{"formula": "Zr4CoAu", "sg": "I422", "case": "+2.4% shear strain between [100] and [001]", "xc": "PW91", "computed band gap [eV]": 0.0}
{"formula": "HfWTi3C5", "sg": "R3m", "case": "biaxially strained by -0.5% in the (0001) plane", "xc": "r²SCAN", "density of states within about 0.2 eV of the Fermi level [states/eV per atom]": 0.198}
{"formula": "rutile manganese(II) fluoride", "case": "biaxially strained by +1.2% in the (001) plane", "xc": "MACE-MPA-0 (machine-learned potential)", "remark": "not the ground state", "energy relative to the unstrained cell [meV/atom]": 1.293, "mean in-plane stress, positive in tension [GPa]": 1.241}
{"formula": "Ta4AlSiC2", "sg": "Pm", "case": "20 GPa", "xc": "r²SCAN", "density of states within about 0.2 eV of the Fermi level [states/eV per atom]": 0.314}